DFT results

* rhombohedral Ti8C4N3O (R-3m), neutral point defect V_Ti (next to 3 C, 2 N and 1 O), 32-atom host supercell: DFT-r2SCAN mean outward relaxation of the nearest neighbours around the defect 0.080 angstrom, maximum atomic displacement in the host lattice 0.100 angstrom
* monoclinic Sn5Se5S (C2/m): PET-MAD-S 1.6 (machine-learned potential) V/N 27.1 Å^3/atom
* Ti2CoPd (P4/mmm): DFT-PBEsol c12 118.0 GPa, c13 160.8 GPa, c33 265.2 GPa, c44 49.51 GPa, largest local magnetic moment (spin contribution) 0.236 Bohr magnetons, VRH Poisson's ratio 0.379
* cubic NiAl7 (Fm-3m), point defect Sn_Al (next to 12 Al), 1 out of 28: DFT (LDA) (remark: doubtful: it includes the strain energy of another functional's geometry) energy of substitution 1.28 eV
* monoclinic CaMg5Se6 (C2/m), neutral point defect V_Se (site 1 of 2), 36-atom host supercell: DFT-r2SCAN mean outward relaxation of the nearest neighbours around the defect -0.088 angstrom, maximum atomic displacement in the host lattice 0.199 angstrom
* Ba2LaTaO6 (R-3), Zr substituting for La, 1 in 4: optB88-vdW (remark: doubtful: it includes the strain energy of another functional's geometry) energy of substitution 0.66 eV
* Pd3Zn2O8 (C2/m), (100) surface, 9.4 Å film: DFT-r2SCAN calculated band gap 1.62 eV
* SrGe2I6 (C2/m): DFT (LDA) calculated direct gap E_g,dir 2.337 eV